Simulation summary

1. ordered Sr₀.₅Ca₀.₅Te₂ (#125), point defect V_{Sr}⁰, 24 atoms/cell: MS0 calculated maximum gap around the Fermi energy 0.490 eV, calculated occupied-unoccupied gap 0.000 eV
2. Mo₂CoNi (#139), point defect Bᵢ⁰, 32 atoms per supercell, pure elements as reference: r2SCAN meta-GGA E_f 0.28 eV